Computed values

harmonic transition-state theory on optB88-vdW//rev-vdW-DF2 gives the reaction CuCl* → Cu* + Cl* on Al-terminated θ-CuAl2(001) precovered with 19.2 H per nm² (1.46 nm² cell) (remark: the same calculation in rev-vdW-DF2 missed its lab check on clean surfaces' barriers; the surface itself rearranges; the barrier may be too high, as the path starts above the reactants' lowest state; the saddle has no imaginary mode on a rigid slab; the layer rearranges into a higher form than its reference, and a lower one may exist; the saddle is mainly another motion than the bond's breaking) a common logarithm of the rate constant of the back reaction in s⁻¹ per site, at 300 °C and unit coverages of 7.1. LAK on r²SCAN geometries gives an O atom (bonded to 1 In, 1 Ga and 1 Zn; 2.26 Å from the defect) at an O vacancy (charge +2; the missing O was bonded to 2 In, 1 Ga and 1 Zn; nearest metals Ga at 2.1 Å, Zn at 2.4 Å, In at 2.4 Å, In at 2.7 Å and Ga at 3.0 Å) in amorphous In-Ga-Zn oxide (In:Ga:Zn = 2:1:2) (remark: such values missed their lab check; a learned potential made the glass; includes a lasting rearrangement of the glass) a ¹⁷O quadrupolar coupling constant C_Q of 5.09 MHz. rev-vdW-DF2//r²SCAN+rVV10 predicts that the reaction Y* + SiBr4(g) → [1 Si in Y's place, with 1 Br adsorbed]* + YBr3(g) at a top Y atom (originally bonded to 5 O) on pristine bixbyite Y2O3(111) surface (simulation cell with a 1.94 nm² cross-section parallel to the surface) (remark: not checked against measurements) has a reaction energy ΔE of the surface conversion of -1.96 eV. PBEsol with a finer k-mesh on r²SCAN+rVV10 geometries gives an MFM capacitor at V = 0 (film: Pca21 ZrO2 (111), both electrodes: Ru (0001)) (single-domain film of 10 cation planes, atomically sharp contacts to hcp ruthenium strained to match it, polarization with respect to the cubic fluorite phase) (remark: the same calculation in HSE06 missed its lab check) a Φn (P pointing away from the interface) of 1.38 eV, an electron Schottky barrier height with polarization pointing toward the interface of 1.60 eV, a Φp (P pointing away from the interface) of 2.44 eV and a p-type Schottky barrier with polarisation pointing towards the interface of 2.22 eV. PBEsol on rescaled r²SCAN geometries predicts that a freestanding (110) thin film (t = 3.1 nm) of cubic ScAl in Pm-3m, no. 221 (13 atomic layers thick, [001] transport direction, T = 300 K) (remark: not checked against measurements) has a ballistic-limit G/W of 15.4 G₀/nm, a ballistic conductance normalised to cross-sectional area of 0.388 ×10¹⁵ S/m², a ballistic G/A as a fraction of the bulk value of 1.04 and a CRTA conductivity divided by the bulk value at identical τ of 0.942. r²SCAN+rVV10 predicts that a Cl atom (no bond to the surface; accepting 3 H bonds from O) of reacted SiCl4 (split into Cl3Si (on Hf and O) and Cl (with no bond to the surface)) on (-111)-oriented monoclinic HfO2 with a hydroxylated surface holding 2.3 terminal OH, 2.3 bridged OH and 2.3 H2O per square nanometre (surface coverage 0.76 nm⁻²) (remark: other products may be lower) has a shortest d(H···A) of the accepted O–H···A hydrogen bonds of 1.87 Å and a vertical offset Δz from the highest non-H atom of the pre-adsorption surface of 1.7 Å. rev-vdW-DF2 predicts that a bilayer of GaSe-type Ga2SSe (S-Ga-Ga-Se from the bottom) on H-MoTe2 midway between AbA BaaB and AbA CbbC stacking (stacking sequence read from the bottom up, capital letters denote anions, lattice-matched by strain) (remark: not checked against measurements) has an electrostatic potential of the top vacuum region relative to the bottom one of 252.2 mV. transition-state theory on r²SCAN+rVV10 gives the etch step (*Ge)3GeBr + HF(g) → (*Ge)3GeF + HBr(g) (HF replacing Br) on Ge(111) terminated with one Br per outermost Ge atom (simulation cell with a 1.25 nm² cross-section parallel to the surface) (remark: this method missed its lab check on barriers; a higher saddle may lie on the way) a lg(r/s⁻¹) per free surface site at 25 °C, starting from the gas at a pressure of 1 Torr of -16.5, a lg(r/s⁻¹) per free surface site at 250 °C, starting from the gas at a pressure of 1 Torr of -8.2, a lg(r/s⁻¹) per free surface site at 600 °C, starting from the gas at a pressure of 1 Torr of -3.7, a log10 of the rate constant (s⁻¹) from the adsorbed state at 25 °C of -11.2 and a log10 of the rate constant (s⁻¹) from the adsorbed state at 250 °C of -1.7. r²SCAN ΔSCF on r²SCAN+rVV10 geometries predicts that a Si atom (in C6H18SbSi2Zn; bonded to 3 C and Sb; one of 2 alike) of the adsorbed product of the step O-ZnCl* + Sb(SiMe3)3 → O-Zn(Sb(SiMe3)2)* + SiMe3Cl (earlier: ZnCl2 binds at O-H and loses Cl as HCl) on α-cristobalite SiO2(101) with 4.9 single silanols per nm² (coverage 0.61 per nm²) (remark: not checked against measurements; the product may have lower forms; less sure, as electrons probably drifted into a level that the hole pulls down) has a core-level Si 2p3/2 binding-energy shift (relative to Si bonded to 3 C and Sb in gaseous Sb(SiMe3)3) of 0.09 eV and a final-state (screening) part of the Si 2p3/2 shift (relative to Si bonded to 3 C and Sb in gaseous Sb(SiMe3)3) of -0.49 eV. rev-vdW-DF2 predicts that the band of the C-O stretch of CO bonded to Co and Ir (one mode per cell) at the reacting site after the step CoCp(CO)2 → Co(C5H5)(CO)* + CO* on bare (111)-oriented Ir (cell covering 1.0 square nanometres) (remark: not checked against measurements; the product may have lower forms) has an IIR per cell (E ⊥ surface) of 62 km/mol. PBEsol on HSE06 geometries predicts that a nearest-neighbor Al_Si–F_i pair in 4H-SiC in P6_3mc, no. 186 (4H phase, net charge -1, total spin 1/2, h site of the Si sublattice, approximate point group C1) (remark: this charge is never the stable one) has a total spin population on the Al atoms of 0.04 electrons, a total spin population on the C atoms of 0.82 electrons, a total spin population on the F atoms of 0.06 electrons and a total spin population on the Si atoms of 0.07 electrons. LAK on r²SCAN geometries predicts that an H atom (neighbours Zn at 1.69 Å (which has 3 O), In at 2.08 Å (5 O), Zn at 2.16 Å (4 O); nearest O at 2.63 and 2.84 Å) at an O vacancy holding one H (charge +1; as H on metal; the missing O was bonded to 2 In and 2 Zn; nearest metals Zn at 2.0 Å, In at 2.1 Å, Zn at 2.1 Å, In at 2.5 Å and Zn at 2.9 Å) in amorphous In-Zn oxide (In:Zn = 1:2) (remark: such values missed their lab check, which had only other elements; a learned potential made the glass) has a ²H NMR quadrupolar coupling parameter C_Q of 0.042 MHz and an asymmetry parameter η of the electric field gradient tensor of 0.31. r²SCAN on r²SCAN+rVV10 geometries predicts that an unsupported 6-cation-layer HfO2 (-111) slab cleaved from the monoclinic P21/c phase (clean surfaces, 2 Y substituting for Hf and 1 O vacancy per 44 Å² cell, dopants in the central layers) (remark: not checked against measurements) has a dissolution energy of bixbyite Y2O3 with displaced host cations forming monoclinic HfO2 of 0.823 eV per Y and a magnitude of the dopant-induced change in the vacuum potential step across the slab of 0.52 eV. r2SCAN predicts that an ordered alloy with Cr on 1 of 16 Mo sites in Mo in Im-3m (neutral Mo15Cr cell of symmetry Pm-3m, in tension along [100], other stresses relaxed) (remark: run without spin, though a magnetic state lies lower at the highest stress) has a volume change at 12.5% tensile strain of 5.2 %, a volume change at 13.8% tensile strain of 5.3 % and a volume change at 15% tensile strain of 5.3 %. PBE0-D3(BJ) on r²SCAN+rVV10 geometries gives the reaction Si-N + HBr → Si-Br + H-N of one molecule with one Si-N bond in amorphous Hf2Si2O5N2 network (cleavage of one 1.69 Å bond selected for a low-lying TS, attacked Si coordinated to 3 O and 1 N, departing N to 1 Si and 3 Hf at 95°, 97° and 138° relative to the cleaved bond) (remark: a learned potential made the glass) a calculated E_LUMO − E_HOMO at Γ for the starting cell without the molecule of 4.96 eV. HISS gives substitutional C on an O site with added H near the amorphous HfO2/amorphous InGaZn4O7 interface (0.2 Å into the a-HfO2 from interface 1) (remark: one site in one model; includes a wider rearrangement of the stack; its depth differs with its charge; not checked against measurements) a dissociation energy for release of a free H atom, defect charge q = 0 in both initial and final states of 1.91 eV.